Computed values

Compound	Case	Functional	Remark	Result
amorphous HfO2 surface with an OH density of 6.7 nm⁻²	bis(tert-butylimido)bis(dimethylamido)molybdenum adsorbed, 2.39 nm² cell, gas at 10 Pa	transition-state theory on r2SCAN+rVV10	not checked against measurements; one patch of a glass that a learned potential made	log10 of the equilibrium fractional coverage by the intact molecule at 250 °C, ignoring reactions -4.3
bare TiN(100)	(ethylcyclopentadienyl)(pyrrolyl)ruthenium adsorbed on a full inhibitor layer of butanethiol (bound by BuSH → C4H9S* + ½ H2; 5.6 per nm²), 1.78 nm² cell, gas at 10 Pa	transition-state theory on rev-vdW-DF2//r2SCAN+rVV10	not checked against measurements; its electronic state is in doubt; the reference layer relaxed to a lower form; with estimated vibrations	log10 of the equilibrium fractional coverage by the intact molecule at 250 °C, ignoring reactions -11.1
methylated amorphous SiO2 with 2.8 Si-CH3/nm² and 1.4 OH/nm² (model of SiOCH)	(1,3-cyclohexadiene)(methylcyclopentadienyl)iridium adsorbed, 1.45 nm² cell, gas at 10 Pa	transition-state theory on optB88-vdW//r2SCAN+rVV10	not checked against measurements; one patch of a glass that a learned potential made; the slab may have a lower form	log10 of the equilibrium fractional coverage by the intact molecule at 250 °C, ignoring reactions -5.5
pristine W(110)	WOCl4 adsorbed on a full inhibitor layer of (dimethylamino)trimethylsilane (bound by SiMe3(NMe2) → SiC5H14N* + ½ H2; 2.0 per nm²), less one molecule per cell,, 1.48 nm² cell, gas at 10 Pa	transition-state theory on rev-vdW-DF2//r2SCAN+rVV10	not checked against measurements; with estimated vibrations	log10 of the equilibrium fractional coverage by the intact molecule at 400 °C, ignoring reactions 0.0
pristine Cu(111)	bis(hexafluoroacetylacetonato)copper adsorbed on a full inhibitor layer of aniline (bound by aniline → C6H6N* + ½ H2; 5.4 per nm²), 1.48 nm² cell, gas at 10 Pa	transition-state theory on rev-vdW-DF2//r2SCAN+rVV10	not checked against measurements; crowded by its periodic images; with estimated vibrations	log10 of the equilibrium fractional coverage by the intact molecule at 250 °C, ignoring reactions -6.3
pristine Ru(0001)	bis(cyclopentadienyl)dimethylhafnium adsorbed on a full inhibitor layer of trimethoxy(propyl)silane (bound by Si(nPr)(OMe)3 → SiC6H15O3* + ½ H2; 1.9 per nm²), less one molecule per cell,, 1.57 nm² cell, gas at 10 Pa	transition-state theory on r2SCAN+rVV10	not checked against measurements; with estimated vibrations	log10 of the equilibrium fractional coverage by the intact molecule at 250 °C, ignoring reactions 0.0
amorphous Al2O3 surface with an OH density of 7.2 nm⁻²	bis(acetylacetonato)dioxomolybdenum adsorbed on a full inhibitor layer of bis(dimethylamino)dimethylsilane (bound by SiMe2(NMe2)2 + H* → SiC4H12N* + C2H7N; 1.8 per nm²), less one molecule per cell,, 1.11 nm² cell, gas at 10 Pa	transition-state theory on HSE06-D3(BJ)//r2SCAN+rVV10	not checked against measurements; crowded by its periodic images; one patch of a glass that a learned potential made; the slab has a lower form; with estimated vibrations	log10 of the equilibrium fractional coverage by the intact molecule at 250 °C, ignoring reactions 0.0